[DFT-PBEsol] SnGe2SiO8 in Imm2, at 4 GPa: calculated smallest direct gap = 2.024 eV
[WC] NaSc₂AgO₄ in C2/m, #12: hole mass (harmonic mean over directions) = 1.854 m_e
[DFT (r2SCAN)] Li₂GeO₃ in Cmc2₁, #36, (010) biaxial strain, ε = -0.5% (remark: doubtful): hole mass (harmonic mean over directions) = 2.769 m_e
[DFT (LDA)] BaFCl in F4̄3m, #216, under 8 GPa pressure: calculated band gap = 6.24 eV
[HSE06@PBE] BiSb5Te9, sheet, +2% uniaxial strain in its plane, at right angles to a shortest lattice vector, other dimensions held: calculated smallest direct gap = 1.236 eV
[DFT-PBEsol] ZrPtSi in Pnma, #62, +3% (001) biaxial strain, out-of-plane dimension fixed (remark: without LO-TO splitting): top optical phonon = 353 cm⁻¹
[MS2] rutile (TiO₂): calculated smallest direct gap = 2.236 eV [expt.: smallest direct gap 3.2 eV (rutile)]
[MACE-MPA-0 (machine-learned potential)] ordered Zr₀.₇₅Ti₀.₂₅N in R3̄m, #166: energy of formation = -1.72 eV per atom
[DFT-PBE] fcc Pt (remark: doubtful): elastic constant C11 = 302.3 GPa, elastic constant C12 = 217.9 GPa [expt.: C11 347 GPa (fcc), C12 250.7 GPa (cubic, single crystal)]
[HSE06@PBE] B₃P₂As in I4̄m2, #119, ε = +1% along [100], all other strain components zero: calculated band gap = 1.76 eV
[optB88-vdW] zinc-blende FeN in F4̄3m, #216, ε = +1.6% along [110], all other strain components zero: density of states within about 0.2 eV of the Fermi level = 0.632 states/eV per atom, mean Fermi velocity = 3.702 10⁵ m/s, energy relative to the unstrained cell = 2.983 meV/atom, uniaxial stress, positive in tension = 6.199 GPa
[r2SCAN+D3(BJ)] ZnLa₂P₂Te in P6̄m2, #187, (0001) biaxial strain, ε = +0.75%: calculated smallest direct gap = 1.928 eV